{"formula": "interstitial H near the SiO2/Si0.75Ge0.25(110) interface, with Si0.75Ge0.25 strained to match Si", "case": "0.1 Å into the Si0.75Ge0.25 from interface 2, bonded to 1 O at charge +1, bonded to 1 Si at charge -1, Fermi level at the VBM of Si0.75Ge0.25, against H2 molecules", "xc": "HSE06 hybrid DFT", "remark": "one site in one model; its depth differs with its charge; not checked against measurements", "formation energy (q = +1) [eV]": 0.58}
{"formula": "F interstitial in low-density amorphous InGaZnO4 (4.75 g/cm³)", "case": "site where it relaxes to a fluoride ion in charge state -1, F coordinated to two In atoms at 2.26 and 2.28 Å, EF at the CBM, relative to ½F2", "xc": "HISS", "remark": "a learned potential made the glass; not checked against measurements; one site in one model", "defect formation energy, q = -1 [eV]": -4.02}
{"formula": "AlH(CH2CHCH2) on the mixed aluminum/rhodium-terminated RhAl (110) surface", "xc": "r2SCAN+rVV10//rev-vdW-DF2", "remark": "the same calculation in rev-vdW-DF2 missed its lab check", "ΔEf (vs. Al(s), CH4(g), H2(g)) [eV]": 1.33}
{"formula": "SiHN(CH3)2(ads) on Mo(321)", "xc": "optB88-vdW//rev-vdW-DF2", "remark": "the same calculation in rev-vdW-DF2 missed its lab check", "formation energy relative to CH4(g), NH3(g), SiH4(g) and H2(g) [eV]": -0.97}